Calculated properties

1. RbCrIO<sub>6</sub> [No. 5]: r2SCAN conduction-band effective mass along a 27 m₀
2. MnGa<sub>2</sub>Br<sub>6</sub>Cl<sub>2</sub> [No. 12]: r2SCAN+U+rVV10 electron effective mass perpendicular to the bc plane 0.38 m₀, effective electron mass in the b direction 0.59 m₀, electron effective mass m<sub>e</sub>* along the c direction 0.76 m₀
3. lithium thallium bromide (Li<sub>2</sub>TlBr<sub>3</sub>) [No. 115]: r2SCAN+rVV10 conduction-band effective mass parallel to the ab plane 0.34 m₀, electron effective mass m<sub>e</sub>* along the c direction 0.68 m₀
4. GeS2 [Ibam]: r2SCAN+rVV10 effective electron mass in the b direction 0.54 m₀, conduction-band effective mass along a 0.70 m₀, electron effective mass m<sub>e</sub>* along the c direction 0.73 m₀